{"compound": "an α-In2Se3-type monolayer of AlGaS2Se (S-Al-Se-Ga-S from the bottom)", "system": "the polar form is the one with its fourfold metal below, in the reversed form with its fourfold metal above, on the polar form's lattice", "method": "r2SCAN+rVV10", "remark": "not checked against measurements", "Al-S distance for Al with 6 neighbors [angstrom]": 2.36, "Al-Se distance for Al with 6 neighbors [angstrom]": 2.64, "Ga-Se distance for Ga with 4 neighbors [angstrom]": 2.32, "Ga-S distance for Ga with 4 neighbors [angstrom]": 2.34}
{"compound": "Ru", "space_group": "P63/mmc", "system": "Al_Ru–S_Ru defect pair, 96-site supercell", "method": "r²SCAN", "Al–S separation in the most stable configuration found [angstrom]": 3.02}